Relaxed structures from a DFT study of interstitial O near the interface of amorphous ZrO2 on amorphous SiO2

They can include metastable forms and reference structures, such as a clean host or a free molecule. Learned potentials proposed many of the starting structures, and made any amorphous part.

A periodic cell (O151Si35Zr40, charge +2), relaxed in HSE06:
226
Lattice="11 0 0 0 11 0 0 0 24.5741" pbc="T T T"
O 6.948 3.717 0.135
Zr 8.001 7.397 0.106
Si 7.934 2.418 0.218
Zr 3.224 10.805 0.241
O 0.667 8.731 0.458
O 1.144 3.296 0.581
Zr 4.303 7.651 0.899
O 6.995 1.292 0.988
O 9.261 2.855 1.083
Zr 10.599 4.711 1.157
O 1.549 0.303 1.31
O 6.213 8.066 1.269
Zr 10.742 10.361 1.267
O 8.979 8.76 1.417
O 8.716 5.876 1.46
Zr 7.229 10.113 1.512
O 3.935 0.916 1.892
O 9.032 0.188 2.024
O 3.307 9.275 1.952
Zr 2.203 2.16 2.087
O 0.647 5.948 2.329
O 4.195 3.406 2.536
O 3.458 6.737 2.511
Zr 5.663 1.996 2.698
O 0.209 1.616 3.032
O 7.377 3.063 3.013
O 0.205 9.156 2.962
O 5.797 10.834 2.963
Zr 9.268 1.958 3.117
Zr 7.884 5.034 3.141
O 9.82 4.203 3.241
Zr 1.684 7.723 3.248
Zr 9.343 8.352 3.448
O 7.549 9.233 3.366
O 1.643 3.595 3.454
Zr 3.694 10.503 3.531
O 5.972 5.548 3.641
Zr 3.997 5.104 3.681
O 2.57 1.086 3.982
O 8.333 6.707 4.301
O 8.218 0.67 4.431
Zr 0.404 5.072 4.357
O 10.957 7.189 4.473
O 2.748 8.817 4.567
O 5.453 1.724 4.684
O 2.23 6.042 4.663
Zr 6.67 10.221 4.893
Zr 1.141 2.084 5.022
O 10.001 2.422 5.248
O 4.666 10.266 5.277
O 3.929 3.921 5.392
O 9.314 9.138 5.373
O 7.594 4.477 5.481
O 6.172 8.278 5.502
O 4.534 6.354 5.623
Zr 6.603 6.315 5.675
O 0.304 0.269 5.764
O 1.306 3.928 5.893
O 10.195 5.361 6.043
Zr 9.23 0.444 6.134
Zr 4.171 8.438 6.179
Zr 9.925 7.402 6.29
Zr 4.554 2.233 6.365
Zr 9.033 3.734 6.573
Zr 2.83 5.237 6.616
O 2.484 1.617 6.711
O 7.349 10.745 6.761
O 8.136 6.839 7.096
O 0.525 8.235 7.218
O 8.486 1.905 7.305
Zr 0.934 10.273 7.318
O 2.814 9.721 7.524
O 3.317 7.063 7.581
O 4.959 0.638 7.664
O 6.014 2.925 7.66
O 5.168 8.868 7.936
O 9.881 10.393 7.907
O 3.51 3.764 8.03
O 1.298 5.668 8.014
O 5.96 5.819 8.17
Zr 6.857 1.02 8.332
O 0.241 3.099 8.279
Zr 2.022 2.309 8.544
O 9.01 4.386 8.5
Zr 1.768 7.58 8.816
O 0.958 0.538 8.934
Zr 7.925 6.104 9.015
Zr 4.116 10.397 9.087
Zr 5.268 4.055 9.294
Zr 10.983 4.766 9.294
Zr 5.062 7.466 9.323
O 9.923 6.626 9.354
O 3.432 1.336 9.662
O 6.19 10.498 9.714
O 8.584 1.163 9.818
O 7.067 7.709 9.825
O 3.313 8.533 9.777
O 0.509 9.028 9.8
Zr 10.182 10.787 9.811
O 4.046 5.84 10.003
O 6.088 2.244 10.168
O 7.04 4.641 10.241
O 1.247 6.371 10.481
O 1.52 3.758 10.585
Zr 8.057 2.914 10.771
O 9.196 9.329 10.868
O 9.946 3.76 11.003
O 4.122 3.696 11.105
Zr 10.523 7.664 11.052
Zr 7.15 9.39 11.134
Zr 2.867 5.274 11.436
O 5.236 8.371 11.368
O 3.981 10.628 11.408
Zr 4.317 1.733 11.518
O 10.765 0.948 11.671
O 8.949 6.652 11.914
Zr 0.406 2.941 12.067
Si 4.266 9.304 12.291
O 7.382 10.912 12.329
O 2.417 1.952 12.516
O 7.94 2.437 12.635
O 0.498 7.34 12.735
O 10.844 0.342 12.946
O 2.994 8.623 13.035
O 5.508 1.608 13.058
O 7.287 8.176 13.108
Si 7.063 1.196 13.246
O 3.476 5.892 13.208
Si 8.4 6.987 13.376
O 0.762 4.03 13.628
O 5.241 9.698 13.556
O 0.272 1.42 13.788
Si 2.001 1.312 13.943
O 2.297 10.788 14.075
O 7.726 5.763 14.183
Si 0.1 7.434 14.284
O 9.505 7.709 14.322
Si 6.201 8.625 14.286
Si 2.4 9.228 14.431
Si 4.325 6.033 14.582
O 5.403 7.261 14.559
O 7.457 0.892 14.774
O 4.998 4.575 14.796
O 9.534 4.097 14.929
O 0.968 8.657 14.872
Si 0.098 4.514 15.054
O 0.386 6.093 15.126
O 2.546 2.168 15.151
O 7.084 9.339 15.429
Si 8.214 4.87 15.457
O 3.383 9.097 15.692
Si 7.66 10.8 15.932
O 7.09 3.854 16.022
O 3.523 6.318 15.973
Si 5.476 3.848 16.169
O 4.864 2.355 16.328
O 0.631 3.85 16.4
O 9.199 10.864 16.443
Si 3.342 1.889 16.561
O 8.665 5.864 16.645
O 3.151 0.354 16.921
O 0.303 1.311 17.134
O 6.795 0.173 17.233
Si 3.375 9.793 17.153
O 4.863 4.653 17.441
Si 4.228 6.151 17.44
Si 0.921 2.767 17.563
Si 9.971 0.557 17.698
O 2.531 2.705 17.687
O 5.524 7.09 17.675
O 4.788 9.623 17.843
O 2.335 9.069 18.14
Si 8.879 5.759 18.241
Si 6.156 10.235 18.364
O 9.132 1.698 18.504
O 3.162 6.556 18.578
O 8.888 4.225 18.685
O 10.205 6.552 18.675
O 7.045 8.934 18.736
O 10.284 10.44 18.819
Si 6.469 7.431 18.945
O 0.263 3.175 18.975
O 7.672 6.411 19.031
Si 9.684 2.998 19.315
Si 2.564 7.914 19.263
O 5.912 0.137 19.661
O 1.172 7.59 19.925
Si 10.64 7.208 20.081
Si 9.805 10.149 20.341
O 5.753 7.217 20.366
O 3.518 8.456 20.472
O 9.828 8.548 20.503
O 8.327 10.704 20.676
Si 6.908 0.441 20.88
O 9.488 2.9 20.918
O 7.063 2.031 21.01
O 10.454 6.132 21.287
O 10.822 10.92 21.349
Si 4.572 7.611 21.371
Si 8.172 2.84 21.853
O 3.799 6.311 21.936
O 7.622 4.307 22.225
O 6.183 10.922 22.219
O 5.27 8.474 22.579
Si 0.357 0.376 22.791
O 0.929 1.906 22.786
Si 10.638 6.603 22.827
O 0.985 7.556 22.753
O 2.486 4.153 23.004
O 5.072 4.26 22.956
Si 3.754 5.188 23.111
O 1.65 10.329 23.128
O 8.4 2.063 23.274
O 9.37 7.448 23.313
Si 6.033 9.733 23.26
Si 6.566 4.642 23.411
Si 1.887 2.833 23.723
Si 1.519 8.725 23.692
O 6.691 6.171 23.84
O 10.784 5.405 23.915
O 10.367 0.093 24.008
O 7.434 9.378 23.998
O 3.09 8.687 24.091
O 3.016 1.834 24.335
O 3.808 5.985 24.511
O 5.191 10.266 24.561

A periodic cell (O151Si35Zr40, charge +2), relaxed in HSE06:
226
Lattice="11 0 0 0 11 0 0 0 24.5741" pbc="T T T"
Zr 8.027 7.379 0.129
O 6.977 3.699 0.205
Si 7.953 2.391 0.286
Zr 3.264 10.778 0.264
O 0.71 8.714 0.489
O 1.189 3.28 0.595
Zr 4.327 7.616 0.909
O 7.005 1.26 1.024
O 9.284 2.827 1.138
Zr 10.629 4.671 1.186
O 1.581 0.279 1.33
O 6.233 8.05 1.272
Zr 10.773 10.345 1.311
O 9.004 8.734 1.42
O 8.739 5.855 1.494
Zr 7.241 10.083 1.516
O 3.961 0.881 1.923
O 9.04 0.151 2.037
O 3.35 9.251 1.962
Zr 2.223 2.129 2.118
O 0.652 5.92 2.349
O 4.193 3.373 2.548
O 3.474 6.695 2.509
Zr 5.67 1.962 2.746
O 0.211 1.547 3.049
O 0.213 9.108 2.983
O 5.827 10.785 2.982
O 7.393 3.019 3.063
Zr 9.274 1.909 3.152
Zr 7.91 4.995 3.17
O 9.835 4.163 3.274
Zr 1.7 7.681 3.265
Zr 9.352 8.284 3.447
O 7.555 9.148 3.351
O 1.618 3.55 3.463
Zr 3.723 10.47 3.555
Zr 4.004 5.065 3.701
O 5.994 5.469 3.701
O 2.582 1.049 4.019
O 8.356 6.642 4.331
O 8.211 0.604 4.439
Zr 0.399 5.038 4.387
O 10.966 7.153 4.503
O 2.771 8.771 4.576
O 5.379 1.679 4.693
O 2.229 6.009 4.658
Zr 6.704 10.108 4.899
Zr 1.142 2.034 5.054
O 9.999 2.364 5.272
O 4.706 10.183 5.282
O 3.884 3.867 5.378
O 9.285 9.095 5.369
O 6.186 8.18 5.534
O 7.662 4.418 5.578
O 4.519 6.289 5.634
Zr 6.598 6.21 5.734
O 0.29 0.201 5.751
O 1.292 3.905 5.889
Zr 9.225 0.375 6.136
O 10.205 5.338 6.116
Zr 4.187 8.372 6.192
Zr 9.939 7.381 6.31
Zr 4.447 2.167 6.38
Zr 9.118 3.657 6.649
Zr 2.811 5.195 6.622
O 2.398 1.56 6.771
O 7.367 10.64 6.77
O 8.148 6.805 7.118
O 0.517 8.251 7.234
O 8.425 1.851 7.269
Zr 0.959 10.304 7.348
O 2.813 9.672 7.534
O 4.951 0.538 7.614
O 5.938 2.859 7.615
O 3.3 7.028 7.585
O 9.907 10.402 7.931
O 3.473 3.712 7.982
O 1.264 5.667 8.009
O 5.162 8.801 7.974
O 0.131 3.098 8.141
O 5.936 5.785 8.107
Zr 6.814 0.956 8.274
Zr 1.935 2.329 8.692
O 8.871 4.193 8.696
Zr 1.751 7.55 8.818
O 0.958 0.526 9.012
Zr 7.891 6.093 9.006
Zr 4.097 10.351 9.077
Zr 5.214 4.017 9.222
Zr 0.015 4.706 9.311
O 9.877 6.533 9.374
Zr 5.003 7.396 9.356
O 3.498 1.316 9.612
O 6.182 10.487 9.729
O 8.624 1.18 9.751
O 3.293 8.492 9.796
O 0.505 9.001 9.806
Zr 10.172 10.799 9.84
O 7.039 7.656 9.854
O 3.942 5.772 9.952
O 6.185 2.251 10.071
O 1.59 3.722 10.246
O 6.925 4.702 10.258
Zr 8.077 3.024 10.437
O 1.197 6.331 10.519
O 9.157 9.277 10.802
O 4.176 3.63 11.023
Zr 10.521 7.648 11.036
O 9.952 3.782 11.102
Zr 7.127 9.36 11.119
Zr 2.773 5.069 11.365
O 5.219 8.32 11.377
O 3.964 10.583 11.379
Zr 4.352 1.682 11.495
O 10.628 1.077 11.727
O 9.039 6.608 12.053
Si 4.257 9.279 12.282
O 7.541 10.923 12.251
O 2.664 1.958 12.545
O 8.181 2.451 12.552
O 0.484 7.631 12.74
O 0.05 0.303 12.833
Zr 10.206 2.928 12.801
O 5.695 1.682 12.948
Si 7.205 1.203 13.139
O 3.43 5.829 13.109
O 7.318 8.184 13.119
O 3.04 8.63 13.129
Si 8.458 7.051 13.464
O 5.305 9.743 13.474
O 0.73 3.964 13.608
O 0.357 1.313 13.799
Si 2.092 1.382 13.897
O 2.407 10.856 14.126
O 7.773 5.849 14.314
Si 0.128 7.585 14.293
Si 6.194 8.644 14.255
O 9.526 7.819 14.419
Si 4.28 6.041 14.464
O 5.354 7.291 14.475
Si 2.473 9.303 14.504
O 7.616 0.915 14.677
O 9.55 4.03 14.662
O 5.023 4.617 14.726
Si 0.154 4.582 14.998
O 0.388 6.151 15.003
O 1.043 8.722 14.974
O 2.469 2.259 15.167
Si 8.257 4.788 15.428
O 7.067 9.377 15.401
O 3.44 6.322 15.841
O 3.468 9.189 15.766
Si 7.651 10.842 15.889
O 7.088 3.823 15.965
Si 5.456 3.909 16.117
O 4.786 2.45 16.346
O 0.515 3.938 16.396
O 9.149 10.905 16.514
Si 3.257 1.979 16.571
O 9.021 5.489 16.642
O 3.028 0.448 16.95
O 6.69 0.272 17.101
O 0.225 1.411 17.157
Si 3.334 9.901 17.22
Si 4.132 6.24 17.321
O 4.919 4.811 17.355
Si 0.841 2.869 17.571
O 5.285 7.347 17.576
O 2.45 2.829 17.684
Si 9.925 0.624 17.752
O 4.686 9.867 18.027
O 2.296 9.088 18.142
Si 8.858 5.711 18.242
Si 6.141 10.397 18.335
O 9.08 1.774 18.549
O 3.031 6.528 18.464
O 7.513 6.491 18.479
O 6.999 9.05 18.626
O 10.104 6.569 18.747
Si 6.379 7.553 18.756
O 10.284 10.516 18.862
O 0.167 3.316 18.961
O 8.722 4.302 18.988
Si 2.528 7.891 19.223
Si 9.627 3.05 19.409
O 6.047 0.325 19.621
O 1.145 7.591 19.916
Si 10.618 7.221 20.126
O 5.83 7.232 20.239
O 3.542 8.359 20.409
Si 9.835 10.177 20.386
O 9.822 8.574 20.526
O 8.371 10.746 20.738
Si 6.96 0.496 20.918
O 9.556 2.853 21.012
O 7.104 2.079 21.117
O 10.462 6.135 21.322
Si 4.647 7.559 21.29
O 10.881 10.908 21.382
O 3.925 6.234 21.871
Si 8.242 2.841 21.955
O 6.181 10.895 22.186
O 7.724 4.318 22.331
O 5.318 8.442 22.497
Si 0.406 0.358 22.832
O 0.975 1.887 22.814
O 1.02 7.532 22.78
Si 10.669 6.584 22.867
O 2.547 4.119 22.997
O 5.137 4.21 22.983
Si 3.82 5.152 23.087
Si 6.056 9.696 23.226
O 1.694 10.306 23.155
O 9.403 7.433 23.344
O 8.444 2.034 23.353
Si 6.611 4.622 23.476
Si 1.942 2.814 23.744
Si 1.558 8.702 23.72
O 10.811 5.377 23.943
O 6.695 6.154 23.891
O 10.41 0.068 24.04
O 7.45 9.344 23.98
O 3.132 8.656 24.1
O 3.062 1.809 24.358
O 3.838 5.976 24.47
O 5.215 10.232 24.528

A periodic cell (O151Si35Zr40, charge +1, net moment 1 μB), relaxed in HSE06:
226
Lattice="11 0 0 0 11 0 0 0 24.5741" pbc="T T T"
Zr 8.038 7.373 0.146
O 6.991 3.696 0.163
Zr 3.291 10.783 0.248
Si 7.966 2.39 0.261
O 0.728 8.744 0.513
O 1.206 3.277 0.588
Zr 4.33 7.616 0.911
O 7.011 1.265 0.992
O 9.289 2.824 1.125
Zr 10.627 4.653 1.187
O 1.617 0.282 1.304
O 6.239 8.04 1.254
O 9.018 8.738 1.416
Zr 10.794 10.384 1.356
O 8.741 5.872 1.538
Zr 7.251 10.085 1.507
O 3.979 0.887 1.911
O 3.393 9.265 1.943
O 9.02 0.15 2.029
Zr 2.231 2.116 2.115
O 0.67 5.881 2.336
O 3.477 6.699 2.508
O 4.185 3.382 2.551
Zr 5.669 1.964 2.735
O 0.189 1.466 2.995
O 7.392 3.019 3.05
O 0.214 9.108 2.996
O 5.848 10.785 2.97
Zr 9.271 1.896 3.156
Zr 7.92 4.987 3.222
O 9.84 4.14 3.27
Zr 1.693 7.661 3.279
O 7.55 9.116 3.336
Zr 9.354 8.265 3.433
O 1.577 3.491 3.468
Zr 3.744 10.463 3.547
Zr 4.021 5.075 3.715
O 6.004 5.483 3.712
O 2.566 1.018 3.987
O 8.218 0.584 4.433
Zr 0.408 5.004 4.387
O 8.372 6.641 4.382
O 10.959 7.119 4.472
O 2.232 5.987 4.649
O 2.774 8.762 4.557
O 5.359 1.672 4.667
Zr 6.72 10.08 4.896
Zr 1.153 1.997 5.067
O 10.017 2.338 5.258
O 9.288 9.078 5.349
O 4.725 10.159 5.267
O 3.895 3.868 5.371
O 7.676 4.404 5.554
O 4.518 6.281 5.649
O 6.198 8.157 5.551
O 0.311 0.166 5.766
Zr 6.588 6.195 5.771
O 1.298 3.884 5.888
Zr 9.237 0.341 6.136
O 10.21 5.307 6.105
Zr 4.183 8.366 6.211
Zr 9.899 7.331 6.285
Zr 4.464 2.171 6.383
Zr 2.805 5.164 6.644
O 2.437 1.597 6.723
Zr 9.12 3.626 6.659
O 7.36 10.623 6.759
O 8.135 6.761 7.149
O 8.429 1.821 7.245
O 0.528 8.113 7.194
Zr 0.928 10.153 7.325
O 2.839 9.696 7.465
O 4.938 0.534 7.617
O 5.957 2.852 7.605
O 3.262 7.008 7.576
O 9.887 10.316 7.886
O 3.488 3.682 7.979
O 5.147 8.76 7.988
O 0.092 3.038 8.13
O 1.276 5.561 8.056
O 5.908 5.751 8.139
Zr 6.811 0.949 8.284
Zr 1.915 2.277 8.657
O 8.836 4.148 8.68
O 0.967 0.445 8.924
Zr 1.725 7.428 8.865
Zr 7.864 6.051 9.048
Zr 4.071 10.344 9.068
Zr 5.207 3.975 9.247
Zr 10.971 4.614 9.362
O 9.851 6.453 9.405
Zr 4.949 7.363 9.388
O 3.466 1.31 9.629
O 8.555 1.115 9.714
O 0.468 8.884 9.713
O 6.145 10.457 9.723
O 3.247 8.487 9.767
Zr 10.157 10.759 9.81
O 6.984 7.606 9.888
O 6.173 2.228 10.046
O 3.856 5.763 9.986
O 1.592 3.646 10.228
O 6.927 4.658 10.29
Zr 8.093 2.972 10.461
O 1.15 6.258 10.577
O 9.11 9.23 10.74
O 4.181 3.623 11.05
Zr 10.485 7.622 11.034
O 9.95 3.708 11.072
Zr 7.095 9.341 11.103
O 10.692 1.161 11.414
Zr 2.716 4.993 11.426
O 5.16 8.318 11.392
O 3.92 10.58 11.38
Zr 4.257 1.673 11.553
O 0.262 0.04 11.753
O 9.002 6.608 12.067
Si 4.212 9.289 12.299
O 7.546 10.878 12.263
O 2.598 2.029 12.575
O 8.226 2.384 12.551
O 0.428 7.705 12.746
O 5.702 1.665 12.911
Zr 10.265 2.905 12.899
Si 7.207 1.175 13.127
O 3.429 5.827 13.127
O 7.268 8.185 13.115
O 2.977 8.686 13.15
O 0.709 4.257 13.455
Si 8.421 7.071 13.47
O 5.267 9.758 13.484
Si 1.92 1.484 13.934
O 0.312 1.641 13.923
O 2.291 10.944 14.111
O 7.75 5.878 14.342
Si 0.075 7.674 14.302
Si 6.162 8.662 14.26
O 9.468 7.873 14.416
Si 4.27 6.048 14.482
O 5.324 7.314 14.497
Si 2.388 9.408 14.495
O 7.585 0.914 14.679
O 9.576 4.1 14.653
O 5.034 4.637 14.758
Si 0.186 4.702 14.926
O 0.963 8.825 14.982
O 2.575 2.312 15.149
O 0.36 6.273 15.064
Si 8.278 4.816 15.434
O 7.043 9.39 15.407
O 3.395 9.26 15.752
O 3.434 6.327 15.865
Si 7.646 10.851 15.89
O 7.115 3.845 15.98
Si 5.484 3.932 16.145
O 0.58 3.985 16.287
O 4.83 2.476 16.412
O 9.148 10.912 16.51
Si 3.281 2.026 16.568
O 9.034 5.516 16.654
O 3.027 0.505 16.993
O 6.703 0.292 17.114
O 0.222 1.464 17.119
Si 3.31 9.949 17.214
Si 4.143 6.262 17.333
O 4.95 4.845 17.381
Si 0.846 2.932 17.491
O 5.297 7.371 17.574
Si 9.937 0.663 17.721
O 2.45 2.884 17.667
O 4.686 9.877 17.985
Si 8.87 5.741 18.247
O 2.294 9.128 18.159
Si 6.125 10.421 18.332
O 9.078 1.81 18.512
O 3.049 6.564 18.479
O 7.545 6.552 18.487
O 6.986 9.083 18.65
O 10.133 6.575 18.755
Si 6.383 7.58 18.759
O 0.141 3.401 18.866
O 10.318 10.576 18.852
O 8.692 4.336 18.996
Si 2.54 7.927 19.23
Si 9.626 3.087 19.365
O 6.013 0.342 19.626
O 1.164 7.614 19.936
Si 10.635 7.244 20.128
O 5.827 7.23 20.234
O 3.558 8.396 20.413
Si 9.847 10.21 20.363
O 9.836 8.604 20.496
O 8.372 10.766 20.689
Si 6.963 0.51 20.899
O 9.578 2.865 20.97
O 7.12 2.09 21.098
O 10.466 6.164 21.328
Si 4.652 7.574 21.289
O 10.865 10.924 21.398
Si 8.27 2.85 21.925
O 3.918 6.255 21.868
O 6.214 10.902 22.182
O 7.746 4.326 22.296
O 5.335 8.453 22.49
Si 0.407 0.364 22.846
O 0.983 1.892 22.813
O 1.023 7.534 22.809
O 5.154 4.229 22.944
Si 10.668 6.594 22.879
O 2.56 4.124 22.989
Si 3.832 5.16 23.076
O 1.696 10.308 23.149
Si 6.083 9.7 23.22
O 8.476 2.047 23.326
Si 6.631 4.628 23.442
O 9.408 7.45 23.351
Si 1.959 2.816 23.737
Si 1.56 8.714 23.738
O 10.792 5.374 23.943
O 6.723 6.156 23.865
O 7.47 9.341 23.976
O 10.427 0.083 24.068
O 3.142 8.66 24.093
O 3.089 1.81 24.329
O 3.858 5.973 24.464
O 5.241 10.242 24.516

A periodic cell (O151Si35Zr40), relaxed in HSE06:
226
Lattice="11 0 0 0 11 0 0 0 24.5741" pbc="T T T"
O 7.036 3.696 0.101
Si 8.003 2.386 0.216
Zr 8.047 7.37 0.154
Zr 3.312 10.782 0.247
O 0.762 8.751 0.541
O 1.223 3.277 0.58
O 7.04 1.267 0.948
Zr 4.334 7.605 0.924
O 9.309 2.815 1.111
Zr 10.615 4.646 1.179
O 6.242 8.024 1.248
O 1.63 0.289 1.291
O 9.02 8.736 1.431
Zr 10.806 10.403 1.371
O 8.734 5.859 1.529
Zr 7.259 10.097 1.509
O 3.976 0.902 1.913
O 3.425 9.281 1.925
O 9.019 0.147 2.032
Zr 2.225 2.117 2.121
O 0.664 5.866 2.328
O 3.453 6.704 2.51
O 4.169 3.387 2.571
Zr 5.661 1.971 2.748
O 0.174 1.438 2.967
O 7.383 3.028 3.02
O 0.21 9.13 3.009
O 5.841 10.81 2.967
Zr 9.264 1.896 3.161
Zr 7.904 4.991 3.227
O 9.823 4.138 3.263
Zr 1.662 7.654 3.282
O 7.535 9.141 3.344
O 1.551 3.474 3.476
Zr 9.344 8.3 3.453
Zr 3.725 10.464 3.547
Zr 4.003 5.085 3.732
O 5.98 5.512 3.683
O 2.541 1.011 3.977
O 8.209 0.597 4.433
Zr 0.394 4.997 4.385
O 8.347 6.668 4.377
O 10.932 7.117 4.455
O 2.757 8.765 4.533
O 5.364 1.701 4.682
O 2.212 5.986 4.652
Zr 6.691 10.117 4.902
Zr 1.137 1.981 5.082
O 10.017 2.338 5.243
O 4.692 10.181 5.269
O 3.894 3.891 5.396
O 9.281 9.089 5.37
O 7.639 4.426 5.5
O 6.169 8.189 5.534
Zr 6.564 6.236 5.739
O 4.506 6.298 5.661
O 0.299 0.16 5.804
O 1.281 3.887 5.893
O 10.19 5.306 6.079
Zr 9.22 0.354 6.163
Zr 4.145 8.383 6.228
Zr 9.842 7.307 6.289
Zr 4.477 2.201 6.418
Zr 9.067 3.643 6.644
O 2.453 1.646 6.699
Zr 2.772 5.159 6.67
O 7.307 10.664 6.759
O 8.069 6.764 7.144
O 8.396 1.843 7.229
O 0.468 8.029 7.219
Zr 0.836 10.072 7.363
O 3.161 7.021 7.536
O 2.788 9.716 7.454
O 4.896 0.559 7.634
O 5.946 2.873 7.683
O 9.805 10.346 7.909
O 3.464 3.684 8.021
O 5.094 8.727 7.993
O 0.057 3.036 8.144
O 1.282 5.485 8.137
O 5.838 5.758 8.227
Zr 6.788 0.975 8.316
Zr 1.873 2.262 8.606
O 8.845 4.261 8.561
O 0.903 0.481 8.811
Zr 1.696 7.387 8.909
Zr 7.816 6.031 9.061
Zr 4.03 10.34 9.066
Zr 5.148 3.994 9.344
Zr 10.848 4.613 9.37
O 9.815 6.489 9.392
Zr 4.921 7.36 9.452
O 3.352 1.267 9.639
O 8.439 1.142 9.709
O 0.452 8.918 9.68
O 6.099 10.433 9.694
O 3.21 8.488 9.768
O 6.951 7.595 9.926
Zr 10.113 10.848 9.873
O 3.782 5.795 10.048
O 5.988 2.195 10.165
O 6.923 4.604 10.303
O 1.412 3.506 10.428
O 1.089 6.244 10.618
Zr 7.986 2.88 10.747
O 9.085 9.286 10.748
O 9.873 3.644 11.01
Zr 10.435 7.678 11.025
O 4.031 3.642 11.117
Zr 7.07 9.364 11.108
O 0.415 0.571 11.367
O 5.138 8.331 11.44
O 3.907 10.575 11.422
Zr 4.224 1.663 11.537
Zr 2.617 5.047 11.574
O 10.047 0.871 11.777
O 8.984 6.655 12.049
Zr 0.29 2.569 12.085
O 7.303 10.905 12.277
Si 4.207 9.301 12.365
O 2.446 1.955 12.55
O 7.808 2.447 12.617
O 0.395 7.858 12.709
O 5.423 1.552 13.08
O 0.95 4.304 13.134
O 7.284 8.214 13.147
Si 6.986 1.176 13.214
O 3.476 5.862 13.174
O 2.964 8.687 13.196
Si 8.419 7.064 13.479
O 5.232 9.731 13.582
Si 1.929 1.45 14.03
O 0.388 1.88 13.96
O 2.092 10.881 14.178
O 7.732 5.879 14.33
Si 0.094 7.607 14.264
Si 6.179 8.65 14.307
O 9.494 7.806 14.444
O 9.629 4.156 14.492
Si 4.319 6.032 14.538
Si 0.223 4.561 14.606
O 5.365 7.291 14.551
Si 2.352 9.36 14.552
O 7.448 0.867 14.729
O 5.057 4.607 14.796
O 0.446 6.142 14.812
O 2.825 2.204 15.114
O 0.993 8.672 15.067
Si 8.392 4.793 15.342
O 7.052 9.349 15.478
O 3.394 9.303 15.786
O 7.211 3.844 15.946
O 3.481 6.315 15.915
Si 7.641 10.826 15.926
O 0.699 3.888 15.998
Si 5.595 3.932 16.172
O 4.942 2.486 16.517
O 9.169 10.904 16.48
Si 3.394 2.026 16.608
O 9.098 5.511 16.603
O 0.268 1.452 17.047
O 3.1 0.532 17.109
O 6.757 0.267 17.195
Si 0.868 2.959 17.305
Si 3.341 9.959 17.261
O 5.064 4.862 17.406
Si 4.21 6.249 17.368
O 2.467 2.93 17.583
O 5.339 7.381 17.612
Si 9.979 0.671 17.664
O 4.723 9.843 18.013
Si 8.92 5.746 18.181
O 2.325 9.119 18.192
O 9.12 1.819 18.449
Si 6.147 10.402 18.392
O 3.109 6.542 18.515
O 7.622 6.592 18.46
O 0.128 3.486 18.655
O 10.19 6.554 18.734
O 7.011 9.079 18.744
Si 6.433 7.566 18.788
O 10.367 10.607 18.823
O 8.689 4.352 18.95
Si 2.585 7.907 19.247
Si 9.662 3.12 19.262
O 6.004 0.329 19.682
O 1.214 7.579 19.96
Si 10.67 7.236 20.106
O 5.873 7.172 20.256
Si 9.892 10.222 20.326
O 3.61 8.391 20.419
O 9.887 8.615 20.446
O 8.414 10.772 20.658
Si 7.014 0.522 20.904
O 9.648 2.898 20.88
O 7.194 2.103 21.063
O 10.469 6.182 21.326
Si 4.7 7.569 21.295
O 10.896 10.921 21.39
Si 8.355 2.876 21.865
O 3.942 6.273 21.895
O 7.801 4.342 22.238
O 6.301 10.942 22.221
O 5.383 8.484 22.469
Si 0.426 0.356 22.845
O 1.001 1.887 22.813
O 1.032 7.53 22.829
O 5.198 4.232 22.9
Si 10.669 6.602 22.878
O 2.596 4.119 22.99
Si 3.872 5.153 23.079
Si 6.12 9.719 23.224
O 1.715 10.3 23.156
O 8.56 2.083 23.279
Si 6.682 4.631 23.384
O 9.423 7.472 23.36
Si 1.983 2.811 23.734
O 6.767 6.159 23.812
Si 1.579 8.708 23.754
O 10.782 5.372 23.933
O 7.493 9.345 23.996
O 10.444 0.071 24.065
O 3.165 8.643 24.088
O 3.114 1.803 24.31
O 3.91 5.943 24.48
O 5.261 10.255 24.51
